First-principles data

At the r2SCAN meta-GGA level, the K_Sr defect (site 1 of 2) in Sr2CuO2ClBr (space group I4mm, no. 107) (1 in 10) shows a substitution energy of 3.3 eV.